DFT results

With r²SCAN+D3(BJ), we obtain for MgGeN$_{2}$ in R-3m, no. 166 (+0.5% uniaxial deformation along [1-100]) a V/N of 9.3 A^3/atom. With LDA, we obtain for AuPbAs in P213 a V/N of 22.6 A^3/atom. With r²SCAN, we obtain for Sc$_{6}$SnTe$_{4}$S in C2/m, no. 12 (in the Sc$_{6}$GeTe$_{4}$S lattice) an average distance from each atom to its closest neighbor of 2.717 Å and an avg. NN distance at the Sn site (6 neighbors) of 2.868 Å. Calculations on Li3GdSb2 in P-3m1 with HSE06 (remark: doubtful: it includes the strain energy of another functional's geometry) yield an E$_{f}$ of -0.95 eV atom⁻¹. With LDA, we obtain for YSF in P6$_{3}$/mmc, no. 194 a calculated smallest direct gap of 3.009 eV. Calculations on TiCoAgAl in I-4m2 with PET-OMat-S (machine-learned potential) yield an E$_{f}$ of -0.08 eV atom⁻¹. With MACE-MPA-0 (machine-learned potential), we obtain for HfNi6Ge6 in P6/mmm (+0.75% biaxial strain in the (0001) plane) a V/N of 13.9 A^3/atom. With LDA, we obtain for RuO4 in C2/c (+1% biaxial strain in the (001) plane) a hole conductivity effective mass (directional harmonic mean) of 1.929 m₀, an E$_{strain}$ of 0.411 meV/atom and a mean in-plane normal stress in the tension-positive convention of 0.474 GPa.